Computed values

reaction Mo(C6H6)2* → Mo(cyclo[CCHCHCHCHCH])(C6H6)* + H* on Mo(321) precovered with 6.6 CO per nm², 1.67 nm² cell | harmonic transition-state theory on optB88-vdW//rev-vdW-DF2 (remark: the same calculation in rev-vdW-DF2 missed its lab check on clean surfaces' barriers; may be too fast, as any rise to the separated fragments isn't counted) | log10 of the reactive sticking probability at 300 °C, assuming no blocking by the layer: 0.0
elementary step SiH(CH3)3* → SiH(CH3)2* + CH3* on Ru(0001) in the presence of 5.9 preadsorbed CH3 per nm², 1.02 nm² cell | harmonic transition-state theory on rev-vdW-DF2 (remark: this method missed its lab check on clean surfaces' barriers; any barrier to entering the layer is left out; only an estimate, as no saddle converged; may be too fast, as any rise to the separated fragments isn't counted) | log10 of the reactive sticking probability at 300 °C, assuming no blocking by the layer: -6.4